Calculations on FeCoNi2B2 [Fmm2] (-2.4% uniaxial strain along [010]) with RPBE yield a calculated energy band gap of 0.00 eV. With GLLB-SC, we obtain for Ca₂TiSnO₆ [P4/mmm, No. 123] a calculated energy band gap of 4.04 eV. Calculations on PbAlS₂F [P4/mmm, No. 123] with LDA (remark: doubtful: the gap is so narrow that the bands may be crossed or inverted) yield a calculated energy band gap of 0.14 eV. Calculations on SbBr4 [Cmmm] with PBE+D2 yield a calculated energy band gap of 0.00 eV.